SnMn₃ (I4/mmm), (001) biaxial strain, ε = +3.6% by GGA-PBE => net moment 0.2 μB/atom